optB88-vdW gives the (010) surface plane of ferrous pyrophosphate (Fe₂P₂O₇) (space group C2/m) (4.0 Å film) (remark: doubtful: it includes the strain energy of another functional's geometry) a γ_surf of 0.93 J m-2.